We ran r²SCAN on Ca3Pd4Si4 (space group No. 71) and found that its average Bader volume per Ca atom is 13.6 Å3, its average Bader volume per Pd atom is 23.5 Å3 and its average Bader volume per Si atom is 19.3 Å3.
We ran r²SCAN on ScCoRuP2 (space group No. 119) and found that its average Bader volume per Sc atom is 10.6 Å3, its average Bader volume per Co atom is 11.3 Å3, its average Bader volume per Ru atom is 15.6 Å3 and its average Bader volume per P atom is 15.2 Å3.
When Fe2RuGa (space group No. 123) is calculated with r²SCAN, the average Bader volume per Fe atom is 11.4 Å3, the average Bader volume per Ru atom is 16.7 Å3 and the average Bader volume per Ga atom is 12.5 Å3.
When Sc8InGa2 (space group Immm) is calculated with r²SCAN, the average Bader volume per Sc atom is 16.1 Å3, the average Bader volume per In atom is 41.2 Å3 and the average Bader volume per Ga atom is 36.9 Å3.
We ran r2SCAN+rVV10 on Cs2Au2ZrTe4 (space group No. 21) and found that its average Bader volume per Cs atom is 37.9 Å3, its average Bader volume per Au atom is 28.3 Å3, its average Bader volume per Zr atom is 16.3 Å3 and its average Bader volume per Te atom is 41.5 Å3.
When C8H6O2N2S4 (space group No. 2) is calculated with r2SCAN+rVV10, the average Bader volume per C atom is 8.4 Å3, the average Bader volume per H atom is 6.0 Å3, the average Bader volume per O atom is 17.7 Å3, the average Bader volume per N atom is 10.9 Å3 and the average Bader volume per S atom is 26.1 Å3.
When Ag2Mg2SeO6 (space group No. 12) is calculated with r²SCAN, the average Bader volume per Ag atom is 21.7 Å3, the average Bader volume per Mg atom is 4.6 Å3, the average Bader volume per Se atom is 6.4 Å3 and the average Bader volume per O atom is 13.5 Å3.
We ran r²SCAN on Au3In2Sn (space group No. 11) and found that its average Bader volume per Au atom is 25.3 Å3, its average Bader volume per In atom is 19.5 Å3 and its average Bader volume per Sn atom is 21.3 Å3.
We ran r²SCAN on Ti3CrNi12 (space group No. 123) and found that its average Bader volume per Ti atom is 8.8 Å3, its average Bader volume per Cr atom is 9.9 Å3 and its average Bader volume per Ni atom is 12.1 Å3.
When Ag3Mn(PO4)2 (space group No. 2) is calculated with r2SCAN+U, the average Bader volume per Ag atom is 17.8 Å3, the average Bader volume per Mn atom is 8.0 Å3, the average Bader volume per P atom is 2.7 Å3 and the average Bader volume per O atom is 12.9 Å3.
When Yb4OCl6 (space group No. 186) is calculated with r²SCAN, the average Bader volume per Yb atom is 16.0 Å3, the average Bader volume per O atom is 13.8 Å3 and the average Bader volume per Cl atom is 27.2 Å3.
When Cs2TlVF6 (space group No. 166) is calculated with r2SCAN+U, the average Bader volume per Cs atom is 34.9 Å3, the average Bader volume per Tl atom is 26.6 Å3, the average Bader volume per V atom is 7.7 Å3 and the average Bader volume per F atom is 15.4 Å3.